First-principles data

Within transition-state theory on ωB97M-V//r2SCAN+rVV10, the reaction Hf(MeCp)2Me(OMe) → Hf(MeCp)2(OMe)* + Me* (opening one of the surface's Si-O bonds; Hf(MeCp)2Me(OMe) = methoxo(methyl)bis(methylcyclopentadienyl)hafnium) on dried amorphous SiO2, with strained, exposed Si and 1.4 free OH per nm² (1.45 nm² cell, gas at 10 Pa) (remark: r2SCAN+rVV10 missed its lab check on sticking probabilities; a higher saddle may lie on the way; one patch of a glass that a learned potential made; the slab has a lower form) is found to have an Arrhenius activation energy for reaction from the adsorbed state (250 °C) of 0.90 eV, a log k (base 10, k in s⁻¹) for the surface reaction from the adsorbed state at 250 °C of 4.2, a log kb (base 10, backward reaction, s⁻¹) at 250 °C of -8.7 and a log10 of the reaction probability at 250 °C of 0.0.